A Zr atom (in C9H17N2O3Zr; bonded to 2 N and 3 C, and to O of the surface) of the adsorbed product of the step O-Zr(C5H5)(NMe2)2* + O3 → O-Zr(NMe2)2(C5H5O3)* (earlier: ZrCp(NMe2)3 binds at O-H and loses NMe2 as HNMe2) on (101) surface of α-cristobalite SiO2 with a single-silanol density of 4.9 nm⁻² (areal coverage of 0.61 per square nanometer) was studied in HSE06 ΔSCF on r²SCAN+rVV10 geometries (remark: its lab check passed, but had no case like this; its calibration, in a metal, may not carry over; the product may have lower forms; less sure for a transition metal in a compound), where its core-level Zr 3d5/2 binding energy (from the vacuum level of the adsorbate-free surface, calibrated to one measured line) equals 186.07 eV.